DFT results

Compound & Space group & System & Method & Remark & Result \\
\hline
tetragonal Co8Ga intermetallic & I4/mmm, no. 139 & (001) facet, d_slab = 3.5 Å & PBEsol+DMFT & - & largest paramagnetic-state d-shell local moment at long times 1.184 Bohr magnetons; maximum instantaneous local moment of a d shell 1.724 Bohr magnetons; quasiparticle mass enhancement factor m*/m_b 3.868 \\
CuMoO4-III & P-1 & (010) surface, 4.8 Å film & PBEsol+DMFT & not the ground state & largest paramagnetic-state d-shell local moment at long times 0.852 Bohr magnetons; maximum instantaneous local moment of a d shell 0.946 Bohr magnetons \\
tetragonal Ni7As2Te & I4/mmm, no. 139 & - & PBEsol+DMFT & - & largest paramagnetic-state d-shell local moment at long times 0.084 Bohr magnetons; maximum instantaneous local moment of a d shell 0.995 Bohr magnetons \\
tetragonal BaCrS2 (barium chromium sulfide) & P4/nmm, no. 129 & (100) facet, d_slab = 6.8 Å & PBEsol+DMFT & - & largest paramagnetic-state d-shell local moment at long times 4.049 Bohr magnetons; maximum instantaneous local moment of a d shell 4.170 Bohr magnetons \\
orthorhombic HRhS2 & Pmn2_1, no. 31 & two-dimensional structure, 1-layer & PBEsol+DMFT & - & largest paramagnetic-state d-shell local moment at long times 0.000 Bohr magnetons; maximum instantaneous local moment of a d shell 1.171 Bohr magnetons \\
cubic Rh3Ni intermetallic & Pm-3m, no. 221 & - & PBEsol+DMFT & - & largest paramagnetic-state d-shell local moment at long times 0.288 Bohr magnetons; maximum instantaneous local moment of a d shell 1.302 Bohr magnetons; quasiparticle mass enhancement factor m*/m_b 1.485 \\
monoclinic WP2 & - & vanadium-for-W substitution, with 25% vanadium & PBEsol+DMFT & - & largest paramagnetic-state d-shell local moment at long times 0.250 Bohr magnetons; maximum instantaneous local moment of a d shell 1.811 Bohr magnetons \\
Ti6PdBi & Pm-3 & neutral Pd vacancy, 32-atom cell & PBEsol+DMFT & - & largest paramagnetic-state d-shell local moment at long times 0.248 Bohr magnetons; maximum instantaneous local moment of a d shell 1.704 Bohr magnetons \\
RuAg6IrPd & Imm2 & - & PBEsol+DMFT & - & largest paramagnetic-state d-shell local moment at long times 1.263 Bohr magnetons; maximum instantaneous local moment of a d shell 1.871 Bohr magnetons; quasiparticle mass enhancement factor m*/m_b 1.766 \\
cubic Hf2FeCu intermetallic & Fm-3m, no. 225 & - & PBEsol+DMFT & - & largest paramagnetic-state d-shell local moment at long times 0.433 Bohr magnetons; maximum instantaneous local moment of a d shell 1.758 Bohr magnetons; quasiparticle mass enhancement factor m*/m_b 1.344 \\
monoclinic Hf2TiC2 (hafnium titanium carbide) & C2/m, no. 12 & - & PBEsol+DMFT & - & largest paramagnetic-state d-shell local moment at long times 0.104 Bohr magnetons; maximum instantaneous local moment of a d shell 1.536 Bohr magnetons; quasiparticle mass enhancement factor m*/m_b 1.070 \\
tetragonal MnNi14As (manganese nickel arsenide) & P4/mmm, no. 123 & neutral Ni-site vacancy (VNi) (site 3 of 5), 32 atoms per supercell & PBEsol+DMFT & - & largest paramagnetic-state d-shell local moment at long times 3.562 Bohr magnetons; maximum instantaneous local moment of a d shell 3.716 Bohr magnetons \\
hexagonal PtNi6Ge (platinum nickel germanide) & P-6m2, no. 187 & neutral Pt on the Ni site (PtNi) (site 1 of 2), 24 atoms per supercell & PBEsol+DMFT & - & largest paramagnetic-state d-shell local moment at long times 0.221 Bohr magnetons; maximum instantaneous local moment of a d shell 1.027 Bohr magnetons \\
MoCuAl4 & P4/mmm & Co substituting for Cu, 1 in 4 & PBEsol+DMFT & - & largest paramagnetic-state d-shell local moment at long times 0.288 Bohr magnetons; maximum instantaneous local moment of a d shell 1.810 Bohr magnetons \\
orthorhombic Mo4C3Si & Pmm2, no. 25 & - & PBEsol+DMFT & - & largest paramagnetic-state d-shell local moment at long times 0.067 Bohr magnetons; maximum instantaneous local moment of a d shell 1.720 Bohr magnetons \\
tetragonal Co4Pt5Ni intermetallic & P4/mmm, no. 123 & Mn-for-Co substitution (MnCo) (site 2 of 2), with 25% manganese & PBEsol+DMFT & - & largest paramagnetic-state d-shell local moment at long times 3.885 Bohr magnetons; maximum instantaneous local moment of a d shell 4.001 Bohr magnetons \\
Ti2Ta2Zn & Fmmm & - & PBEsol+DMFT & - & largest paramagnetic-state d-shell local moment at long times 0.307 Bohr magnetons; maximum instantaneous local moment of a d shell 1.687 Bohr magnetons; quasiparticle mass enhancement factor m*/m_b 1.197 \\
cubic Fe7Rh intermetallic & Im-3m, no. 229 & neutral Fe-site vacancy (VFe) (next to 8 Fe), 32 atoms per supercell & PBEsol+DMFT & - & largest paramagnetic-state d-shell local moment at long times 2.394 Bohr magnetons; maximum instantaneous local moment of a d shell 2.694 Bohr magnetons \\
hexagonal RbMo3Se3 (rubidium molybdenum selenide) & P6_3/m, no. 176 & (0001) facet, d_slab = 4.5 Å & PBEsol+DMFT & - & largest paramagnetic-state d-shell local moment at long times 0.183 Bohr magnetons; maximum instantaneous local moment of a d shell 1.717 Bohr magnetons \\
CoCrAs2 & Pmn21 & (100) surface, 3.5 Å film & PBEsol+DMFT & - & largest paramagnetic-state d-shell local moment at long times 2.443 Bohr magnetons; maximum instantaneous local moment of a d shell 3.029 Bohr magnetons \\
tetragonal Nb4N5 (niobium nitride) & I4/m, no. 87 & B-for-N substitution (BN) (4-fold site), 1/20 substitution & PBEsol+DMFT & - & largest paramagnetic-state d-shell local moment at long times 0.083 Bohr magnetons; maximum instantaneous local moment of a d shell 1.598 Bohr magnetons \\
L12 MnPt3 & Pm-3m, no. 221 & - & PBEsol+DMFT & - & largest paramagnetic-state d-shell local moment at long times 3.901 Bohr magnetons; maximum instantaneous local moment of a d shell 4.016 Bohr magnetons \\
Ba2CrO3F & P4/nmm & neutral Ba vacancy (next to 9 O), 28-atom cell & PBEsol+DMFT & - & largest paramagnetic-state d-shell local moment at long times 2.908 Bohr magnetons; maximum instantaneous local moment of a d shell 3.054 Bohr magnetons \\
hexagonal CrSi2 & - & Cd-for-Si substitution (CdSi), 1/18 substitution & PBEsol+DMFT & - & largest paramagnetic-state d-shell local moment at long times 0.324 Bohr magnetons; maximum instantaneous local moment of a d shell 1.889 Bohr magnetons \\
full-Heusler MnCo2Al & - & Cu-for-Co substitution (CuCo), with 12.5% copper & PBEsol+DMFT & - & largest paramagnetic-state d-shell local moment at long times 3.240 Bohr magnetons; maximum instantaneous local moment of a d shell 3.458 Bohr magnetons \\
tetragonal Mn6ZnGeN2 & P4/mmm, no. 123 & neutral Zn on the Ge site (ZnGe), 40 atoms per supercell & PBEsol+DMFT & - & largest paramagnetic-state d-shell local moment at long times 3.128 Bohr magnetons; maximum instantaneous local moment of a d shell 3.388 Bohr magnetons \\
rhombohedral PdAu2 intermetallic & R-3m, no. 166 & (11-20) facet, d_slab = 8.5 Å & PBEsol+DMFT & - & largest paramagnetic-state d-shell local moment at long times 0.037 Bohr magnetons; maximum instantaneous local moment of a d shell 0.618 Bohr magnetons; quasiparticle mass enhancement factor m*/m_b 1.036 \\
φ-Mn3Al10 & - & - & PBEsol+DMFT & - & largest paramagnetic-state d-shell local moment at long times 0.828 Bohr magnetons; maximum instantaneous local moment of a d shell 2.059 Bohr magnetons \\
tetragonal YFeC (yttrium iron carbide) & P4_2/mmc, no. 131 & La-for-Y substitution (LaY), 1/8 substitution & PBEsol+DMFT & - & largest paramagnetic-state d-shell local moment at long times 1.430 Bohr magnetons; maximum instantaneous local moment of a d shell 2.109 Bohr magnetons \\
B20 FeSi & - & Ti-for-Fe substitution (TiFe), with 12.5% titanium & PBEsol+DMFT & - & largest paramagnetic-state d-shell local moment at long times 0.236 Bohr magnetons; maximum instantaneous local moment of a d shell 1.644 Bohr magnetons \\
rhombohedral MgIn2VO6 (magnesium indium vanadium oxide) & R3, no. 146 & neutral In-site vacancy (v_In) (site 2 of 2), 40 atoms per supercell & PBEsol+DMFT & - & largest paramagnetic-state d-shell local moment at long times 0.983 Bohr magnetons; maximum instantaneous local moment of a d shell 1.563 Bohr magnetons \\
VW2CN2 & P3m1 & neutral O interstitial, 24-atom cell & PBEsol+DMFT & - & largest paramagnetic-state d-shell local moment at long times 0.169 Bohr magnetons; maximum instantaneous local moment of a d shell 1.732 Bohr magnetons \\